First-principles data

monoclinic Ti3Nb2Mo (space group P21/m, no. 11) by linear response in r2SCAN => electron-phonon coupling λ in r2SCAN 0.80
δ-tungsten monocarbide by linear response in r2SCAN => electron-phonon coupling λ in r2SCAN 0.16